Simulation summary

r²SCAN predicts that the (1 0 0) facet of Zn2GeSiN4 in P2_1 has a γ_surf of 2.01 J m-2.